First-principles data

| Formula | Space group | Method | Transverse acoustic velocity v_T in polycrystalline form [km s⁻¹] | Debye characteristic temperature from elastic data [K] |
|---|---|---|---|---|
| Zr3MoVRuSi3 | Pm | PET-OMat-S (machine-learned potential) | 3.478 | 454.1 |
| WRhPt | Imm2 | DFT (PBEsol) | 2.955 | 401.8 |
| ordered FeSbSe0.75S0.25 | P1 | MACE-MPA-0 (machine-learned potential) | 3.170 | 401.0 |
| Zn4Se2STe | I-42m | DFT (PBEsol) | 2.337 | 274.6 |
| KNaLiRhH6 | F-43m | HSE06 hybrid DFT | 2.853 | 427.2 |
| Ni3RhAg2Cu6 | I4mm | SevenNet-0 (machine-learned potential) | 1.996 | 286.5 |
| Ta4VPd | Amm2 | MACE-MPA-0 (machine-learned potential) | 1.971 | 257.7 |
| Cu3SbTeSe3 | Cm | PET-OMAD-S (machine-learned potential) | 1.728 | 202.9 |
| FeCoPt6Cu8 | P-1 | PET-OMat-S (machine-learned potential) | 2.240 | 314.6 |
| ordered Cd0.75Zn0.25S0.75Se0.25 | Cm | DFT (PBEsol) | 1.965 | 228.1 |
| SrVCoP2 | I-4m2 | DFT (PBEsol) | 2.581 | 335.1 |
| Nb2VRu6Zn3 | Immm | r2SCAN meta-GGA | 2.959 | 409.3 |
| Ru2RhCo2Al5 | Pm | PET-OMat-S (machine-learned potential) | 3.906 | 551.8 |
| La4PdPt3Si4 | C2 | MACE-MPA-0 (machine-learned potential) | 1.832 | 216.8 |
| ordered AgZnAl0.75Ga0.25Te3 | P1 | PET-OMat-S (machine-learned potential) | 1.787 | 189.8 |
| Cu4In4Te3SeS4 | P1 | PET-OMat-S+D3(BJ) (machine-learned potential) | 1.919 | 221.4 |